DFT results

monoclinic ordered In0.2Ga0.6Al0.2Sb (Cm, monoclinic); LAK; electron effective mass 0.04 electron masses
orthorhombic SeOH2 (Pca21, orthorhombic); TASK; electron effective mass 0.72 electron masses
monoclinic C12H16CdN2O8 (C2/m, monoclinic), at a pressure of 4.5 GPa; r2SCAN+D3(BJ)-ATM; electron effective mass 1.60 electron masses
face-centered cubic Ar, biaxially strained by -0.8% in the (111) plane; r2SCAN+D3(BJ); electron effective mass 0.56 electron masses; vs observed: unstrained Ar (solid, Fm-3m): electron mass 0.5 m_e (from Wannier series of Xe impurity, impurity exciton spectra)
triclinic C4H12I4N2 (P-1, triclinic); HLE17 (remark: doubtful); electron effective mass 2.57 electron masses
monoclinic V2AuScO7 (C2, monoclinic); PBEsol+U; electron effective mass 1.72 electron masses
rhombohedral COS (R3m, rhombohedral); HSE06+D3; electron effective mass 1.47 electron masses
Na2Li2CaBi2 (R-3m); DFT (PBEsol); electron effective mass 0.05 electron masses
Al2CS (I-42d); MS2; electron effective mass 0.32 electron masses
hexagonal ordered Rb2K0.5Na0.5Sb (P-6m2, hexagonal); r2SCAN+D4; electron effective mass 0.15 electron masses
triclinic C18H10S4 (P-1, triclinic), at a pressure of 4 GPa; SCC-DFTB+LJ (tight binding); electron effective mass 1.13 electron masses
tetragonal Ga3Fe (P42/mnm, tetragonal), under +6.75% shear between [100] and [001]; DFT (PBEsol); electron effective mass 0.92 electron masses
hexagonal CaHOBr (P63mc, hexagonal); hybrid DFT (HSE06); electron effective mass 0.35 electron masses
rhombohedral ordered CdS0.8Se0.2 (R3m, rhombohedral), +1% biaxial strain parallel to (0001), zero out-of-plane strain; DFT (PBEsol); electron effective mass 0.09 electron masses
orthorhombic ordered PbMg0.5Zn0.5S2 (Pmm2, orthorhombic); TASK; electron effective mass 0.35 electron masses
tetragonal SnBa4Br10 (I4/m, tetragonal); DFT (r2SCAN); electron effective mass 1.43 electron masses